dissociative electron ionisation of an isolated CHF2CF2CH2F molecule into CHF2CF2CHF⁺, atomic hydrogen and 2 outgoing electrons, parent molecule: 1,1,2,2,3-pentafluoropropane; B2GP-PLYP-D3(BJ)//ωB97X-D3(BJ) (remark: this method's mean absolute error is over its lab check's limit); 0 K thermochemical limit for the reaction 13.47 eV
gas-phase dissociative ionization e⁻ + InCl3(NHMe2) → InCl3 + HNMe2⁺ + 2 e⁻; r2SCAN-D4//ωB97X-D3(BJ) (remark: not checked against measurements); 0 K thermochemical limit for the reaction 9.45 eV
gas-phase dissociative ionization e⁻ + ZnEtF → ZnEt + F⁺ + 2 e⁻; B2GP-PLYP-D3(BJ)//ωB97X-D3(BJ) (remark: not checked against measurements); 0 K thermochemical limit for the reaction 22.82 eV
the gas-phase dissociative ionization e⁻ + SOI2 → SOI + I⁺ + 2 e⁻; PBE0-D3(BJ)//ωB97X-D3(BJ) (remark: not checked against measurements); 0 K thermochemical limit for the reaction 11.45 eV